Computed values

a-InGaZnO (In:Ga:Zn = 2:2:1), In atom (bonded to 6 O; 2.65 Å from the defect) at interstitial H (charge +1; as a hydroxyl; nearest metals Zn at 2.4 Å, In at 2.6 Å, In at 2.7 Å, Zn at 2.8 Å and Ga at 2.9 Å) by LAK on r2SCAN geometries (remark: such values missed their lab check, which had only other elements; a learned potential made the glass) -> quadrupole coupling C_Q of ¹¹⁵In -243 MHz
In replacing Al near the interface of an amorphous Al2O3 layer on amorphous InGaZn4O7, distance to interface 1 = 0.9 Å, in a-Al2O3, O coordination number 4 by HSE (remark: one site in one model; the glass itself may hold the carrier; not converged with the cell's size; this method missed its lab check) -> transition level above valence band of amorphous InGaZn4O7 (+1/0) 0.34 eV, transition level below conduction band of amorphous InGaZn4O7 (+1/0) 2.14 eV, transition level above valence band of amorphous Al2O3 (+1/0) 0.24 eV, transition level below conduction band of amorphous Al2O3 (+1/0) 5.20 eV
PH adsorbed on Ni-terminated δ-Ni2Si(100) (axes b < a < c) by RPBE//rev-vdW-DF2 (remark: the same calculation in rev-vdW-DF2 missed its lab check) -> formation energy (against PH3(g) and H2(g)) -0.78 eV
amorphous Si3N4 with 4.3 NH2 and 4.3 NH per nm², reaction ethanedithiol → C2H5S2* + H* (by S-H scission, opening one of the surface's Si-N bonds; ethanedithiol = 1,2-ethanedithiol), 1.16 nm² cell by r2SCAN+rVV10 (remark: not checked against measurements; its edge-sharing tetrahedra may be unusually reactive; one patch of a glass that a learned potential made; the slab has a lower form) -> reaction energy (from the separated reactants to the adsorbed products) -0.71 eV
Hf in P63/mmc, interstitial N, most stable site, N next to 6 Hf, N taken from NH3 with release of H2 by RPBE on rescaled r2SCAN geometries (remark: the same calculation in r2SCAN missed its lab check on heats of solution) -> solution energy (without zero-point energy) -2.60 eV, solution energy (with zero-point energy from r2SCAN) -3.01 eV
aqueous conversion of [Ta(SO4)2(OH)(H2O)3] (dodecahedral, singlet, ligand bound by 4 sulfuryl O) to [Ta(SO4)2(OH)(H2O)4] (pentagonal bipyramidal, singlet, ligand bound by 2 sulfuryl O), balanced by liquid water; ligand, in any protonation state: sulfate by LC-ωPBE-D3(BJ)/SMD//B3LYP-D4 with no outer waters (remark: not checked against measurements) -> standard Gibbs energy change at 25 °C 8.8 kJ/mol
clean ruthenium (0001) surface, reaction Ru(dmpd)2 → C14H21Ru* + H* (by C-H scission; Ru(dmpd)2 = bis(2,4-dimethylpentadienyl)ruthenium) at a full inhibitor layer of acetylacetone (enol) (bound by Hacac → C5H7O2* + ½ H2; 2.5 per nm²), 1.57 nm² supercell by optB88-vdW//r2SCAN+rVV10 (remark: not checked against measurements; an unconfirmed saddle; the inhibitors move aside, over an unknown barrier) -> transition-state energy (relative to the separated reactants) 0.30 eV, activation barrier (from the adsorbed state) 1.31 eV, shift of the transition-state energy by the inhibitor (inhibited less uninhibited surface, each at its best site) 2.91 eV
gas-phase ion-pair formation e⁻ + NiCpH → NiH⁺ + Cp⁻ + e⁻ by CCSD(T)//ωB97X-D3(BJ) (remark: not checked against measurements) -> thermochemical threshold energy at 0 K 9.92 eV
otherwise hydrogen-saturated 2×1 silicon (001) surface, band of the symmetric Si-B stretch of BH2 bonded to two Si (mixed with the motion of the slab's own bonds; one mode per cell) at the reacting site after the step B2H6(g) → BH3* + BH3(g) (at the two atoms of one dimer (bare Si and bare Si)), cell area 2.4 nm² by rev-vdW-DF2 (remark: the product may have lower forms) -> harmonic wavenumber 577 cm-1
gaseous AlF2I, name: difluoroiodoaluminium by ωB97M-V without VV10//ωB97X-D3(BJ) -> dipole moment 1.13 D
methylated a-SiO2 (SiOCH model) with 2.8 Si-CH3 and 1.4 OH per nm², H2 adsorbed on a full inhibitor layer of butyl(dimethylamino)dimethylsilane (bound by SiMe2(nBu)(NMe2) + H* → SiC6H15* + C2H7N; 0.7 per nm²), 1.45 nm² supercell by optB88-vdW//r2SCAN+rVV10 (remark: r2SCAN+rVV10 missed its lab check on layers' densities and losses; one patch of a glass that a learned potential made; the slab may have a lower form) -> molecular adsorption energy (negative if bound) -0.06 eV
amorphous indium gallium oxide with an atomic In:Ga ratio of 1:2, In atom (neighbours O at 2.10, 2.12, 2.13, 2.16, 2.23 and 2.42 Å; nearest metal In at 3.08 Å; 6.12 Å from the defect) at an O vacancy (charge +1; the missing O was bonded to 1 In and 2 Ga; nearest metals Ga at 1.7 Å, In at 1.9 Å, Ga at 2.3 Å, In at 2.7 Å and Ga at 3.5 Å) by r²SCAN (remark: a learned potential made the glass; this form is never the stable one in HSE06) -> net s spin on the atom (in its PAW sphere) 0.003 electrons, net p spin on the atom (in its PAW sphere) 0.001 electrons, net d spin on the atom (in its PAW sphere) 0.000 electrons
free pair of neutral nitrogen and potassium atoms, lowest-energy electronic solution found by scalar-relativistic r2SCAN -> highest occupied orbital energy (0.8 Å apart) -4.81 eV, highest occupied orbital energy (0.9 Å apart) -5.01 eV, highest occupied orbital energy (1 Å apart) -5.13 eV, highest occupied orbital energy (1.1 Å apart) -5.10 eV, highest occupied orbital energy (1.2 Å apart) -4.95 eV, highest occupied orbital energy (1.3 Å apart) -4.75 eV
the gas-phase addition MoOCl4 + N2H4 → Mo(NH2NH)(OH)Cl4 by ωB97X-D3(BJ) -> Hirshfeld charge on the Mo in the first reactant 0.82 e, H-N distance (reacting bond in the second reactant) 1.02 Å, H-N Mayer bond order (reacting bond in the second reactant) 0.99
CH3CH2OH(ads) on W(110) by r2SCAN+rVV10//rev-vdW-DF2 (remark: the same calculation in rev-vdW-DF2 missed its lab check on binding energies) -> harmonic free energy of adsorption at 10 Pa (200 °C) 0.07 eV, harmonic free energy of adsorption at 10 Pa (300 °C) 0.31 eV, harmonic free energy of adsorption at 10 Pa (400 °C) 0.55 eV
non-crystalline SiO2 with 1 mol of OH per 6 mol of Si (simulation cell Si36O75H6), reaction Si-O + NH3 → Si-NH2 + H-O of one molecule with one Si-O bond, in the product state after cleavage of one typical Si–O bond (length 1.62 Å, Si–O–Si angle 137°, Si center bound to 4 O, departing O to 2 Si) by r2SCAN+rVV10 (remark: the glass is a bond-switching model) -> Bader charge of the attacked Si 3.24 e, Bader charge of the leaving O -1.47 e, Bader charge of the molecule's N -1.61 e, Bader charge of the transferred H 0.64 e
AlRu in Pm-3m, #221, slip on (110) with slip vector [001] by PBEsol on r2SCAN geometries (remark: not checked against measurements; the true top may lie between two points) -> unstable stacking fault energy (also relaxed sideways) 1036 mJ/m²
the sublimation 1/2 Ag2(C10H19N2)2(s) → AgC10H19N2(g) (C10H19N2 has SMILES CC(C)(C)N=C1CCC(C)(C)[N-]1), molecular crystal, space group P21/c, 2 formula units per primitive cell by PBE0-D4//rev-vdW-DF2 (remark: the same calculation in rev-vdW-DF2 missed its lab check on differences between like compounds) -> static sublimation energy (no vibrations) 243.9 kJ/mol, sublimation enthalpy at 298 K (estimated as the static energy minus 2RT) 238.9 kJ/mol
2H-MoSe2 in P63/mmc, #194, Si_Se by DD-RSH-CAM (remark: unreliable, as a larger cell changes the relaxation energy greatly) -> relaxation energy (electron capture at charge 0) 0.36 eV, mean phonon energy (electron capture at charge 0) 33 meV
clean a-HfO2 surface, reaction [C2H6N]* + MoO2Cl2 → Cl* + [C2H6N]MoO2Cl at a full inhibitor layer of (dimethylamino)trimethylsilane (bound by SiMe3(NMe2) → SiC3H9* + C2H6N*; 0.8 per nm²), 1.19 nm² surface unit cell, gas-phase pressure of 10 Pa by transition-state theory on r2SCAN+rVV10 (remark: not checked against measurements; from a constrained structure, not a true saddle; in the adsorbed product the ligand only bridges to the surface; one patch of a glass that a learned potential made; with estimated vibrations) -> log10 of the net rate per site in s⁻¹, ignoring competing reactions (250 °C) 1.3, log10 of the net rate per site in s⁻¹, ignoring competing reactions (400 °C) 2.1, log10 of the net rate per site in s⁻¹, ignoring competing reactions (550 °C) 1.8
Mo(cyclo[C(CHCH3)CHCHCHCHCH])(PhEt) adsorbed on Mo(110) precovered with 9.1 O per nm², 1.75 nm² cell, PhEt: ethylbenzene by r2SCAN+rVV10//rev-vdW-DF2 (remark: the same calculation in rev-vdW-DF2 missed its lab check on clean surfaces) -> formation energy (against Mo(s), CH4(g) and H2(g)) 15.15 eV
monolayer GeS (SnS type), at +2% strain along the armchair axis with the other axis held, in a form with no polar shift, on the polar form's lattice by r²SCAN (remark: not checked against measurements) -> energy relative to the polar form 1126.99 meV per 4-atom cell
gas-phase reaction IrF2 → IrF + F by a collision-limit estimate on PBE0-D3(BJ) (remark: not checked against measurements; spin-orbit coupling is treated only roughly) -> log10 of an upper bound on the high-pressure rate constant in s⁻¹ (200 °C) -36.9, log10 of an upper bound on the high-pressure rate constant in s⁻¹ (300 °C) -27.5, log10 of an upper bound on the high-pressure rate constant in s⁻¹ (400 °C) -21.0
the gas-phase ligand exchange MoOCl4 + Zn(C2H5)2 → MoO(C2H5)Cl3 + Zn(C2H5)Cl by PBE0-D3(BJ)//ωB97X-D3(BJ) (remark: not checked against measurements) -> reaction enthalpy at 298 K -91.6 kJ/mol